When an O atom (neighbours Zn at 1.95 Å (which has 3 O), Zn at 2.09 Å (3 O), In at 2.15 Å (5 O), In at 2.18 Å (5 O); 2.77 Å from the defect) at an O vacancy holding one H (charge -1; as H on metal; the missing O was bonded to 1 In and 3 Zn; nearest metals Zn at 1.7 Å, In at 2.0 Å, Zn at 2.3 Å, Zn at 3.1 Å and Zn at 3.2 Å) in low-density amorphous InGaZnO4 (4.75 g/cm³) is calculated with r²SCAN (remark: such values missed their lab check; a learned potential made the glass; it may ionize in a larger cell; metals trap two of the electrons, and in HSE06 such forms are almost never as stable as charge +1; the sign means little, as η is near 1), the ¹⁷O quadrupolar coupling constant C_Q is -2.03 MHz and the asymmetry parameter of the nuclear quadrupole interaction is 0.97.